DFT results

Q: What does BEEF-vdW give for Si7C5Ge2 [R3m] (at 1 GPa)?
A: The N(E) within ~0.4 eV of E_F is 0.180 states/eV per atom.

Q: What does vdW-DF-C09 give for triclinic Zr2CrWTa4C8 [P-1]?
A: The N(E) within ~0.4 eV of E_F is 0.349 states/eV per atom, the electron spin polarization in an energy window around E_F is 0.66 % and the largest on-site spin moment is 1.891 μB.